First-principles data

At the r²SCAN+D3(BJ)+SOC level, Zn3Al4Ga (R-3m) shows a DOS within ~0.2 eV of EF of 0.330 states/eV per atom.
According to SCAN, Ti2ReGa2 (P4/mbm) has a DOS within ~0.2 eV of EF of 0.352 states/eV per atom.